Calculated properties

When the (110) surface of Ta5W4Ru [P4/mmm] (4.5 Å film) is calculated with r2SCAN+SOC (remark: doubtful: it includes the strain energy of another functional's geometry), the specific surface energy is 3.08 J/m^2.

When V<sub>3</sub>W<sub>2</sub>Mo<sub>3</sub> [Immm] is calculated with HSE06, the DOS near E<sub>F</sub> (about ±0.2 eV) is 0.456 states/eV per atom.